Simulation summary

| formula | symmetry | case | functional | remark | result |
|---|---|---|---|---|---|
| RuAl | Pm-3m | (2 -1 1) surface, unreconstructed, vicinal to Al-ended (100), third lowest-energy edge termination in PBEsol at midway chemical potentials, whose least coordinated atom is Ru with 8 neighbours, with 1 fewer Al atom per period than the crystal and its terraces would have | LDA on rescaled PBEsol geometries | not checked against measurements | work function Φ 4.82 eV |
| InSe/InSe bilayer at 0° twist with its top layer translated halfway from AbbA BccB to AbbA CaaC registry | - | at +1% biaxial strain, sites lettered from the bottom, anions in capitals | optB86b-vdW | not checked against measurements; sensitive to the choice of valence shells | energy difference ΔE from the AbbA BccB stacking order 21.47 meV per unit cell; van der Waals gap (distance between facing atomic planes) 3.132 Å |
| methyl-functionalized amorphous SiO$_{2}$ (model of SiOCH) with 2.8 Si-CH$_{3}$/nm² and 1.4 OH/nm² | - | bis(ethylcyclopentadienyl)ruthenium adsorbed on a full inhibitor layer of butyltrihydroxysilane (bound by Si(nBu)(OH)3 → SiC4H11O3* + H*; 2.8 per nm²), 1.45 nm² cell | transition-state theory on ωB97M-V//r²SCAN+rVV10 | not checked against measurements; one patch of a glass that a learned potential made; the slab may have a lower form; with estimated vibrations | Arrhenius desorption activation energy of the intact molecule at 250 °C 0.79 eV; log10 of the first-order rate constant for molecular desorption in s⁻¹ at 150 °C 8.8; log10 of the first-order rate constant for molecular desorption in s⁻¹ at 250 °C 10.6; log10 of the first-order rate constant for molecular desorption in s⁻¹ at 350 °C 11.8 |
| a-Si$_{2}$N$_{2}$O with NH$_{2}$, OH and NH surface densities of 1.7, 3.4 and 3.4 nm⁻² | - | reaction NH2* + BuSH → SBu* + NH3 (BuSH = butanethiol), 1.18 nm² cell | rev-vdW-DF2//r²SCAN+rVV10 | r2SCAN+rVV10 missed its lab check on barriers; its edge-sharing tetrahedra may be unusually reactive; one patch of a glass that a learned potential made; the slab has a lower form | transition-state energy relative to the adsorbed state 1.09 eV; E$_{TS}$ relative to the separated reactants 0.42 eV |
| gas-phase dissociative electron attachment e⁻ + SnMe2(CF3) → SnMe2⁻ + CF3 | - | - | B2GP-PLYP-D3(BJ)//ωB97X-D3(BJ) | not checked against measurements | thermodynamic threshold energy at 0 K 0.93 eV |
| zircon-type hafnium silicate | - | V$_{O}$–V$_{O}$ complex, charge -1, spin 1/2, about C1 symmetry, nucleus: Hf with 6 O at 2.13 to 2.58 Å, with the most spin | DD-PBE0 on HSE06 geometries | this charge is never the stable one | integrated spin magnetization in the atom's Voronoi volume 0.347 electrons |
| an isolated pair of neutral O and Ca atoms | - | lowest electronic state found, relative to the separate atoms | scalar-relativistic r²SCAN | not checked against measurements | E$_{int}$ at R = 0.35 Å 1029.7 eV; E$_{int}$ at R = 0.4 Å 750.8 eV; E$_{int}$ at R = 0.45 Å 564.1 eV; E$_{int}$ at R = 0.5 Å 426.1 eV; E$_{int}$ at R = 0.6 Å 236.6 eV; E$_{int}$ at R = 0.7 Å 130.0 eV |
| coincidence interface of Si-terminated CoSi2(111) with N-terminated WC-type TaN(0001) | - | matched at 7:12 surface cells, rotated by 10.9°, TaN strained by -2.2% and -2.2% | RPBE | the same calculation in r2SCAN missed its lab check; an idealized interface; a lower structure may exist; the clean interface may be only metastable; the parted face is only metastable | interfacial work of adhesion 2.13 J/m²; work of separation, with each side retaining its own interfacial atoms 2.13 J/m² |
| Cl on O's site in amorphous InGaZnO4 of low density (5.24 g/cm³) | - | at an O site originally bonded to Ga at 1.84 Å, Ga at 1.84 Å, Zn at 2.04 Å, Fermi level at the conduction band minimum, against ½Cl2 and ½O2 | HISS | a learned potential made the glass; not checked against measurements; one site in one model | E$_{f}$ (q = +1) 2.31 eV; E$_{f}$ (q = -1) 3.27 eV |
| Ir(111) (clean surface) | - | ordered monolayer of the thiol C4H10S (R-SH → RS* + ½ H2, R = butyl), 5.24 molecules per nm², 1 per cell | rev-vdW-DF2 | this kind of calculation missed its lab check; such tilts were far too large | θ$_{tilt}$ of the chains (vs surface normal) 2 ° |
| the reaction W(CO)2* → W(CO)* + CO* on W(110) | - | - | RPBE//rev-vdW-DF2 | - | E$_{TS}$ − E$_{IS}$, with the adsorbed reactant as initial state 0.90 eV |
| beta-gallium oxide | - | N$_{O}$–V$_{Ga}$ complex, charge -1, spin 1/2, on the Ga site with 4 O at a mean 1.84 Å and the O site with 3 Ga at a mean 1.87 Å, about C1 symmetry, nucleus: Ga with 3 O at 1.83 to 1.88 Å and 1 N at 1.93 Å, 1.93 Å from the atom with the most spin | r²SCAN on HSE06 geometries | this charge is never the stable one | ⁶⁹Ga quadrupole coupling constant 35.8 MHz; integrated spin magnetization in the atom's Voronoi volume 0.003 electrons |
| an O vacancy near the interface of amorphous HfO2 on amorphous InGaZn4O7 | - | 2.7 Å into the amorphous InGaZn4O7 from interface 1, total charge 0, reaction: the O vacancy + H2 → 2 H on its cations | DFT-r2SCAN | one path at one site in one model; may include a change elsewhere in the stack; a lower spin state wasn't relaxed; not checked against measurements | ΔE$_{TS}$ vs. neutral site + H$_{2}$(g) 1.82 eV |
| gaseous Sn(EtCp)2 | - | - | PBE0-D3(BJ) | - | molecular dipole moment 0.56 D; E(HOMO) -5.99 eV; theoretical E$_{LUMO}$ − E$_{HOMO}$ 5.20 eV; zero-point correction 731.5 kJ/mol; S°_298 541 J/(mol K); harmonic frequency of the strongest IR band 786 cm-1 |
| amorphous indium gallium oxide with an atomic In:Ga ratio of 2:1 | - | Ga atom (bonded to 5 O; 3.44 Å from the defect) at interstitial H (charge +1; as a hydroxyl; nearest metals Ga at 2.5 Å, Ga at 2.6 Å, In at 2.7 Å, In at 2.8 Å and In at 2.9 Å) | LAK on r²SCAN geometries | such values missed their lab check; a learned potential made the glass | ⁷¹Ga quadrupolar coupling constant C_Q -19.5 MHz |
| carbon (C) | No. 227 | C-site B impurity at the Frank partial bounding an extrinsic stacking fault, Burgers vector 1/3⟨111⟩, line along ⟨110⟩, fault plane (111), core structure: 5/7 ring, with every atom fourfold, one defect per 10.1 Å of line | DFT-r2SCAN | this method missed its lab check in Si | segregation energy to the dislocation with E$_{F}$ at VBM + 0.14 eV, sign chosen so that positive means attraction 1.27 eV; segregation energy to the dislocation with E$_{F}$ at VBM + 3.3 eV, sign chosen so that positive means attraction 1.08 eV |
| gaseous PCl2(OtBu)⁻ | - | doublet, anion of: (tert-butoxy)dichlorophosphine | ωB97X-D3(BJ) | - | E$_{ZPE}$ 3.506 eV |
| β-silicon nitride | No. 176 | C$_{Si}$–Mg$_{Si}$ complex, charge -2, atom: N with 1 C at 1.32 Å, 1 Si at 1.72 Å and 1 Mg at 2.02 Å, 1.3 Å from the defect | DFT-r2SCAN | - | ground-state Bader charge of N -1.82 e; Δq$_{Bader}$(N) relative to the pristine bulk 0.49 e |
| hexagonal gallium nitride | - | As$_{N}$–As$_{N}$ complex, charge +2, atom: Ga with 2 N at 1.85 Å, 2 As at 2.33 Å and 1 Ga at 2.70 Å, 2.3 Å from the defect | r²SCAN ΔSCF | such values missed their lab check, which had only other elements | Ga 2p binding energy shift with respect to the pristine bulk 1.27 eV; initial-state term of ΔE$_{B}$(Ga 2p) (defective minus perfect crystal) 1.87 eV; ΔE$_{B}$(Ga 2p) due to final-state effects (vs. the pristine host) -0.60 eV |
| amorphous In-Ga oxide (In:Ga = 1:2) | - | O atom (bonded to 3 Ga at 1.84 to 2.08 Å), defect-free, quenched sample 2 | r²SCAN with semicore states | such values missed their lab check; a learned potential made the glass | oxygen-17 quadrupolar coupling C_Q 5.66 MHz |
| corundum (alumina) | - | Cu$_{Al}$ defect, charge -2, Cu relaxed off the site, no free-carrier scattering, averaged over directions | HSE06 (partly with r²SCAN force constants) + T-matrix and Boltzmann transport | the same calculation in r2SCAN missed its lab check on dopants that give free carriers; the defect's scattering is probably a little low; may not be converged in the phonon mesh | critical defect concentration for a 10% drop in κ$_{L}$ at 300 K 2.4e+19 cm⁻³; critical defect concentration for a 50% drop in κ$_{L}$ at 300 K 3.8e+20 cm⁻³ |
| m-phase HfO$_{2}$ with P21/c symmetry | - | stress-free | DFT (LDA) | - | theoretical bandgap 3.94 eV |
| bare (0001) face of ruthenium | - | reaction Ru(C6H6)(chd) → Ru(chd)* + C6H6* (Ru(C6H6)(chd) = (benzene)(1,3-cyclohexadiene)ruthenium) at a full inhibitor layer of bis(dimethylamino)dimethylsilane (bound by SiMe2(NMe2)2 → SiC6H17N2* + ½ H2; 1.9 per nm²), 1.57 nm² cell | optB88-vdW//r²SCAN+rVV10 | not checked against measurements; a higher saddle may lie on the way; an unconfirmed saddle; the inhibitors move aside, over an unknown barrier | E$_{TS}$ relative to the separated reactants 0.44 eV; transition-state energy relative to the adsorbed state 1.34 eV; inhibitor-induced shift in transition-state energy (inhibited minus uninhibited surface, each at its best site) 2.83 eV |
| gaseous GaCl3(thf) | - | name: trichloro(tetrahydrofuran)gallium | ωB97X-D3(BJ) | - | Hirshfeld partial charge on gallium 0.42 e; lowest Hirshfeld (stockholder) charge at any one chlorine centre -0.25 e; highest Hirshfeld charge on any Cl atom -0.24 e; Hirshfeld charge on the tetrahydrofuran ligand 0.30 e |
| the gas-phase dissociative electron attachment e⁻ + GeMeBr3 → GeMeBr2 + Br⁻ | - | - | PBE0-D3(BJ)//ωB97X-D3(BJ) | not checked against measurements | thermodynamic threshold energy at 0 K 0.06 eV |
| bare (111) face of copper | - | reaction C2H5S* + H2O → EtSH + OH* at a full inhibitor layer of ethanethiol (bound by EtSH → C2H5S* + ½ H2; 6.1 per nm²), 1.48 nm² cell | r²SCAN+rVV10 | this method missed its lab check on layers' densities and losses | reaction energy before product desorption, relative to the separated reactants 0.83 eV; E(separated products) − E(separated reactants) 1.77 eV; reaction energy from the separated reactants to the separated products, with the surface annealed 1.26 eV; by-product desorption energy 0.94 eV |
| 2H-molybdenum disulfide | - | C$_{S}$ defect, 2H polytype, at the measured lattice, charge -2, atom: Mo with 1 C at 2.02 Å and 5 S at 2.42 Å, 2.0 Å from the defect | HSE06 ΔSCF on r²SCAN geometries | such values missed their lab check, which had only other elements | Mo 3d binding energy shift with respect to the pristine bulk -1.09 eV |
| wurtzite aluminum nitride | No. 186 | Li$_{Al}$ defect, charge -2 | DFT-r2SCAN | - | mean Bader charge on 3 N atoms at 2.0 Å from the defect centre -2.35 e; net atomic charge from Bader analysis for one N atom 2.1 Å from the center of the defect -2.36 e; mean Bader charge on 6 Al atoms at 3.0 Å from the defect centre 2.40 e; mean Bader charge on 6 Al atoms at 3.1 Å from the defect centre 2.40 e |
| tin-doped ZrO$_{2}$, antipolar orthorhombic phase (Pbca), dopant concentration 25% of cation sites | - | stress-free, one quasi-random Zr24Sn8O64 cell | r²SCAN+rVV10 | - | cell volume divided by the number of cation sites 33.40 Å³ |
| elementary step CH$_{3}$CH(CH$_{3}$)NH$_{2}$* → CH$_{3}$CH(CH$_{3}$)NH* + H* at the Al/Ni-terminated (110) surface of NiAl | - | - | RPBE//rev-vdW-DF2 | - | E$_{TS}$ − E$_{IS}$, with the adsorbed reactant as initial state 1.18 eV; transition-state energy relative to the gas-phase reactant 0.77 eV |
| Al solute at the Σ13 (431)/[$\bar{1}$11] symmetrical tilt grain boundary of bcc Mo | - | one solute atom per 1.01 nm² | RPBE | the same calculation in r2SCAN missed its lab check | E$_{seg}$ at the most favorable segregation site, relative to a substitutional site in bulk Mo (negative if bound) -0.11 eV |
| thermal atomic layer deposition of Rh on Rh(211) using [RhCl(PF₃)₂]2 and H₂O | - | doses: 10 Pa for 2 s then 100 Pa for 10 s, with 5 s purges | a mean-field microkinetic model on rev-vdW-DF2 (worse than guessing on published processes) | this model missed its lab check; every site acts as a step edge in the model; saturation is unsure, as dense layers rebuild the surface; unlimited, CVD-like growth from an endless supply of gas, with solid RhO2 favoured | net growth per cycle (GPC) of Rh at 300 °C 0.33 atoms/nm²; net growth per cycle (GPC) of Rh at 400 °C 21 atoms/nm² |